DFT results

trigonal TiAu (P-3m1), 2:2 superlattice by LDA → electronic density of states near the Fermi level (within about 0.4 eV) 0.871 states/eV per atom
Fe2Co2PdPtNi2 (R3m), 2 + 2 superlattice by PET-OMat-S (machine-learned potential) → formation enthalpy 0.0 eV/atom
Ti2CuRuNi2Al2 (P4mm), 2 + 2 superlattice by WC → formation enthalpy -0.5 eV/atom
GaSe, two-dimensional (2D) nanosheet by PBE+D3(BJ) → E_vac − E_CBM 3.8 eV
trigonal NiPd (P-3m1), 4:4 superlattice by PBE → electronic density of states near the Fermi level (within about 0.4 eV) 1.647 states/eV per atom, electron spin polarization in an energy window around EF -50.95 %, maximum spin magnetic moment on a single atom 0.770 μ_B
In4Al2PNSb4 (P-4m2), 2 + 2 superlattice by PET-MAD-S 1.6 (machine-learned potential) → volume 28 Å³/atom
CsCl-type CsBr by LDA → calculated band gap Eg 4.2 eV [experiment: band gap 7.3 eV (CsCl type, mostly low-temperature values)]
Mg2ZnCuO4 (P-6m2), 1 + 1 superlattice by PW91 → electronic density of states near the Fermi level (within about 0.4 eV) 0.209 states/eV per atom, electron spin polarization in an energy window around EF -51.41 %, maximum spin magnetic moment on a single atom 0.571 μ_B